Computed values

## NaLi2WO3F3 (R3, No. 146)
AK13 results
remark: doubtful
hole mass (harmonic mean over directions): 5.677 m_e

## Ti3ZnN (P63/mmc, No. 194)
rMS-RPBEl results
volume: 13.8 Å³ per atom